formula  symmetry  theory  net moment [μB/atom]
trigonal VPt₃S₃Se₅  P3m1, No. 156  MS0  0.10
trigonal HfTiVTe₆  P3m1, No. 156  r2SCAN+D3(BJ)  0.15